Simulation summary

| compound | method | remark | result |
|---|---|---|---|
| free-standing 2H-WS2 monolayer with Ru at the S site | HSE06 hybrid DFT | - | preferred charge state when the Fermi level lies at the middle of the band gap 0.00 e; most positive stable charge state 1 e; minimum stable defect charge q_min -1 e |
| Si adatom on free-standing monolayer 2H-WSe2 | dielectric-dependent range-separated hybrid r2SCAN | a charge is only barely stable | preferred charge state when the Fermi level lies at the middle of the band gap 0.00 e; most positive stable charge state 2 e; minimum stable defect charge q_min -1 e |
| N on S's site in free-standing monolayer MoS2 (2H) under 2% biaxial compression | rev-vdW-DF2 | - | preferred charge state when the Fermi level lies at the middle of the band gap -1 e |
| N adatom on free-standing monolayer h-BN | rev-vdW-DF2 | - | preferred charge state when the Fermi level lies at the middle of the band gap -1 e |